Computed values

Formula  Space group  Theory  Result
BaCu$_4$SnP$_2$  P4/mmm, no. 123  r²SCAN  ε$_2$ at 3 eV excluding the intraband (Drude) term 7.8; ε$_2$ at 5 eV excluding the intraband (Drude) term 6.9
La$_4$Rh$_7$As$_6$  Im$\bar{3}$m, no. 229  r²SCAN  d$_{NN}$(Rh–As) 2.62 Å; d$_{NN}$(La–Rh) 3.05 Å
NbPd$_9$Sb$_2$  P4/mmm, no. 123  r²SCAN  theoretical VBM–CBM gap 0.00 eV
CuInSn$_2$  R3m, no. 160  r²SCAN  average Bader charge of Cu -0.36 e; average Bader charge of In 0.25 e; average Bader charge of Sn 0.06 e
Mg$_2$AuAl$_3$  P6$_3$/mmc, no. 194  r²SCAN  enthalpy of formation -0.27 eV per atom
TbCrTeO$_6$  P$\bar{3}$1c, no. 163  r2SCAN+U  V$_{zz}$(Cr) 0.90 ×10²¹ V/m²; η$_Q$(Cr) 0.02; unsigned quadrupole coupling constant (QCC) of Cr 3.26 MHz; highest Cr NQR frequency 1.63 MHz; V$_{zz}$(Te) 3.05 ×10²¹ V/m²; η$_Q$(Te) 0.04
MgHfCoRh  F$\bar{4}$3m, no. 216  r²SCAN  magnetic moment per atom 0.00 μB/atom
Ba$_3$InHf$_2$O$_9$  P$\bar{3}$m1, no. 164  r²SCAN  enthalpy of formation -3.11 eV per atom
CaMnTe2  P-3m1  r2SCAN+rVV10  d$_{NN}$(Mn–Te) 2.94 Å; d$_{NN}$(Ca–Te) 3.15 Å
Rb$_3$K$_3$HgBr$_8$  R$\bar{3}$m, no. 166  r2SCAN+rVV10  electron density-of-states effective mass 0.73 m_0; effective density of states in the conduction band at room temperature 1.6e+19 cm⁻³; energy difference between the first and second conduction bands 2.48 eV; hole effective mass m$_h$* 9.7 m_0; hole DOS effective mass 13 m_0; N$_v$ at room temperature 1.1e+21 cm⁻³
Y$_2$NiIr$_3$Ge$_4$  P$\bar{4}$m2, no. 115  r²SCAN  n(Ge 4s) per atom summed over filled states 1.4; DOS-weighted average of E − E$_F$ over occupied Ge 4s states -9.61 eV; n(Ge 4p) per atom summed over filled states 2.9; DOS-weighted average of E − E$_F$ over occupied Ge 4p states -4.06 eV
HfCr$_2$CP  Cmcm, no. 63  r²SCAN  cell volume per atom 12.4 A^3/atom
Sr$_3$Au  Cmcm, no. 63  r2SCAN+rVV10  average Bader charge of Sr 0.81 e; average Bader charge of Au -2.42 e
LiSr2Fe2N3  C2/c  r²SCAN  mean-field estimate of the ordering temperature 1550 K; Weiss constant θ -1550 K; magnon energy bandwidth 272 meV; maximum magnon velocity 110 km/s
C$_{10}$H$_8$CdCl$_2$N$_2$  C2/c, no. 15  r2SCAN+rVV10  valence-band separation E$_{v1}$ − E$_{v2}$ 0.00 eV
Mg2NbPd3Sb3  Cc  r2SCAN shifted to the HSE06 gap  theoretical energy difference ΔE (absorption onset minus band gap) 0.29 eV; energy at which direct absorption first reaches 10 per micrometre 1.12 eV; absorption coefficient at 589 nm from direct transitions 51 per μm; ideal solar conversion efficiency of a 0.5 micron thick PV cell without phonon-assisted absorption 19.9 %